Crystal	Symmetry	System	Functional	Remark	Result
PSF3	Pmn21	at 8 GPa	SevenNet-0+D3(BJ) (machine-learned potential)	-	atomic volume 12.8 Å³/atom
Hf2TiPd4P4	#6	-1.5% uniaxial deformation along [001]	r2SCAN meta-GGA	-	strain energy per atom 2.552 meV/atom; longitudinal stress in uniaxial tension (+) or compression (−) -3.353 GPa
C12Br8N4S2	#12	-	r²SCAN+D3(BJ)	-	mass density 3.118 g/cm³; nearest-neighbor distance averaged over all atoms 1.553 Å; cell parameter a 10.16 Å; unit-cell parameter b 7.121 Å; lattice parameter c 13.32 Å; conventional-cell β 92.48 deg
TaCoSi	#166	-	DFT-LDA	-	E_form -0.26 eV atom⁻¹
AgCuSe6	#12	(100) in-plane biaxial strain of +1%	rev-vdW-DF2	-	atomic volume 24.5 Å³/atom
Hf2TiS4Se2	#8	-	vdW-DF-C09	-	computed band gap 0.23 eV
NpI3	#176	-	TASK	not the ground state	highest spin magnetic moment among all atomic sites 4.079 μB
BeZnGe2As4	I-42m	-	PET-MAD-S 1.6 (machine-learned potential)	-	bulk modulus B0 67 GPa
SnTeS4	#10	-	HSE06+D3	-	shortest bond length from Sn to its first coordination sphere 2.566 Å; maximum first-shell Sn–neighbour separation r_max 2.568 Å
CClN	Pmmn	at 4.5 GPa	HSE06+D3	-	maximum first-shell N–neighbour separation r_max 1.155 Å; volume change -25.68 %
NaBBr4	#63	-	HSE06@PBE	-	computed min. direct gap 5.757 eV
Sn6PdSe2	#189	-	HSE06 hybrid DFT	-	computed band gap 0.00 eV
Ir5Pd	#123	-	BLYP	-	density of electronic states g(E) within roughly 0.2 eV on either side of the Fermi level 1.240 states/eV per atom
Zr2B3	#63	ε = +2% along [001], all other strain components zero	HSE06 hybrid DFT	-	computed band gap 0.00 eV
ordered Cd0.75Zn0.25Te	#160	-	AM05	-	hole eff. mass (directional harmonic avg.) 0.167 m_0
TaNbO5	#6	(001) in-plane biaxial strain of +0.8%	DFT-LDA	doubtful	me* 0.41 m_0